DFT results

ordered W0.5Mo0.5Se2 (P-6m2) by PET-OMat-S+D3(BJ) (machine-learned potential) (remark: without LO-TO splitting) => highest zone-center phonon frequency 347 cm⁻¹